First-principles data

LAK on r²SCAN geometries run on amorphous InGaZnO4 of low density (5.53 g/cm³), H atom (neighbours Ga at 1.72 Å (which has 3 O), Zn at 1.79 Å (3 O); nearest O at 2.72 and 2.74 Å) at an O vacancy holding one H (charge -1; as H on metal; the missing O was bonded to 2 In, 1 Ga and 1 Zn; nearest metals Zn at 1.9 Å, Ga at 2.0 Å, In at 2.6 Å, In at 2.8 Å and Ga at 3.2 Å) (remark: such values missed their lab check, which had only other elements; a learned potential made the glass; metals trap two of the electrons, and in HSE06 such forms are almost never as stable as charge +1) finished: quadrupole coupling C_Q of ²H = 0.072 MHz, field-gradient asymmetry η = 0.06